DFT results

## Si (space group Fd-3m), vacancy-type Frank partial dislocation, Burgers vector 1/3⟨111⟩, line along ⟨110⟩, fault plane (111), core structure: 5/7 ring, with every atom fourfold, dipole array with cores 16 Å apart
r2SCAN results
remark: the same calculation in HSE06 missed its lab check
highest filled level above the bulk valence band (with a bulk gap of 0.77 eV): 0.15 eV
lowest empty level above the bulk valence band (with a bulk gap of 0.77 eV): 0.54 eV

## gas-phase reaction SiH3Cl + H2O → SiH3(OH) + HCl
transition-state theory on ωB97M(2)//PBE0-D3(BJ) results
remark: not checked against measurements; the barrier from the reactants' complex may be much higher
log10 of the rate per molecule in s⁻¹ under 100 Pa of the co-reactant (200 °C): -6.8
log10 of the rate per molecule in s⁻¹ under 100 Pa of the co-reactant (300 °C): -5.0
log10 of the rate per molecule in s⁻¹ under 100 Pa of the co-reactant (400 °C): -3.8

## 4H-SiC, F-B pair (FC–BSi), 4H polytype, charge state 0, point group Cs
HSE06 at r²SCAN's lattice results
mean distance from B to 3 C neighbours (for the defect's B): 1.647 Å
bond length F-Si (at the defect): 1.633 Å

## a single Co adatom on Rh(111)
PBEsol results
remark: the same calculation in r2SCAN+rVV10 missed its lab check on barriers
hopping diffusion barrier in the easiest direction: 0.208 eV

## the reaction Ru(EtCp)(dmpd)(g) + 28 O3(g) → Ru(s) + 14 CO2(g) + 10 H2(g) + 28 O2(g), dmpd: 2,4-dimethylpentadienyl
ωB97M-V with measured sublimation enthalpies results
remark: this method missed its lab check
reaction enthalpy at 298 K: -110.19 eV

## AlH(CH3)2F* + RhF5* → Al(CH3)2F* + RhHF5* step on the (110) surface of RhAl with mixed Al/Rh termination
harmonic transition-state theory on optB88-vdW//rev-vdW-DF2 results
remark: the same calculation in rev-vdW-DF2 missed its lab check on barriers; a pose with a barely broken bond is lower; only an estimate, as no saddle converged; further bonds break past the saddle
log10 of the forward rate constant in s⁻¹ (200 °C, per site at unit coverages): -5.6
log10 of the forward rate constant in s⁻¹ (300 °C, per site at unit coverages): -2.8
log10 of the forward rate constant in s⁻¹ (400 °C, per site at unit coverages): -0.8

## 6-cation-layer free-standing (0001) slab of hexagonal wurtzite AlN (P63mc), 2×2 cell, with 1 × (N³⁻ added on the positive face and N³⁻ taken off on the negative face) per 33 Å² cell
r²SCAN+rVV10 results
remark: not checked against measurements
effective coordination number in cation layer 1 (counted from the polarization's positive face): 3.7
effective coordination number in cation layer 2 (counted from the polarization's positive face): 3.9
effective coordination number in cation layer 3 (counted from the polarization's positive face): 4.0
effective coordination number in cation layer 4 (counted from the polarization's positive face): 4.0
effective coordination number in cation layer 5 (counted from the polarization's positive face): 4.0
effective coordination number in cation layer 6 (counted from the polarization's positive face): 3.1

## gas-phase reaction SnH3(SiMe3) → SnH2 + SiHMe3
transition-state theory on PBE0-D3(BJ) results
remark: not checked against measurements
log10 of the high-pressure rate constant in s⁻¹ (200 °C): -0.3
log10 of the high-pressure rate constant in s⁻¹ (300 °C): 2.0
log10 of the high-pressure rate constant in s⁻¹ (400 °C): 3.7